First-principles data

Mo₃Al (Pm3̄n), antisite disorder, long-range order parameter 0.50, where 1 is ordered and 0 random / LDA on PBEsol geometries / DOS at E_F 0.65 states/(eV atom) / energy per atom relative to the perfect crystal 0.186 eV atom⁻¹
an isolated pair of neutral K and Lu atoms, lowest electronic state found, head-on collision, by centre-of-mass energy / scalar-relativistic CCSD(T) (remark: not checked against measurements) / minimum approach distance at an energy of 1 eV 2.575 Å / minimum approach distance at an energy of 3 eV 2.174 Å / minimum approach distance at an energy of 10 eV 1.763 Å / minimum approach distance at an energy of 30 eV 1.421 Å / minimum approach distance at an energy of 100 eV 1.086 Å / minimum approach distance at an energy of 300 eV 0.832 Å
unsupported 8-cation-layer (100) slab cleaved from ferroelectric o-HfO₂ (Pca21), polar axis c, with 2 H2O taken up on each face per 25 Å² cell / r2SCAN+rVV10 (remark: not checked against measurements; sensitive to the arrangement of H; the k-mesh can miss a band edge) / electron affinity from the bulk CBM, averaged over both surfaces 1.26 eV
interstitial Sb atom in porous organosilicate glass (SiCOH) with two methyls per three Si atoms, Fermi level at mid-gap / HSE06 on r2SCAN geometries (remark: not checked against measurements; the glass is a bond-switching model) / equilibrium charge state 0.00 e